First-principles data

According to r2SCAN, an O atom (bonded to 1 In, 1 Ga and 1 Zn; 3.05 Å from the defect) at interstitial H (charge -1; as H on metal; nearest metals In at 1.9 Å, In at 2.3 Å, Ga at 3.2 Å, In at 3.2 Å and In at 3.3 Å) in low-density amorphous structure of InGaZnO4 at 5.53 grams per cubic centimetre (remark: not checked against measurements; a learned potential made the glass; usually not the lowest form at this charge; without the cell's charged background, about 0.2 eV higher per unit of positive charge; with the core hole its sign may differ) has an O 1s binding energy shift without final-state effects, relative to the O average in the defect-free film of -0.04 eV and an O 1s binding energy shift in the initial-state approximation, relative to the same atom without the defect of -0.01 eV.